We ran RPBE ΔSCF on r2SCAN+rVV10 geometries on a surface Rh atom (bonded to 9 Rh, and to N of the adsorbate; 0.1 Å above the adsorbate-free surface's top heavy atom) beside the adsorbed product of the step NH3 → NH2* + H* (NH3 dissociates at a bond to H) on clean Rh(111) surface (adsorbate coverage of 1.01 per nm²) (remark: the product may have lower forms) and found that its Rh 3d5/2 BE (vs. E_F, one-point calibration to experiment) is 307.20 eV and its Rh 3d5/2 core-level shift with respect to the substrate line is -0.02 eV.